compound, symmetry, case, theory, calculated energy band gap [eV]
HfAgCuIn, -, "(110) film, about 14 Å thick, with Pd for the outermost Ag", HSE06, 0.0
VTaO4, P2_1/c, "(010) surface, film thickness 4.7 Å", LDA, 0.0